Crystal, Symmetry, Theory, Remark, Ratio of bulk modulus to shear modulus, Longitudinal sound velocity vL [km/s], Transverse speed of sound [km/s], Mean sound speed [km/s], T_Debye [K], Glass limit of κ_lat [W/(m·K)], measured
Ag2Se, "P2_12_12_1, #19", r2SCAN meta-GGA, -, 4.73, 3.22, 1.31, 1.48, 162, 0.44, Debye temperature 141 K (298 K)
Mn2Pd3Au4, C2/m, r2SCAN meta-GGA, "metallic, and in good metals electrons carry most of the heat", 3.27, 3.91, 1.82, 2.05, 242, 0.66, -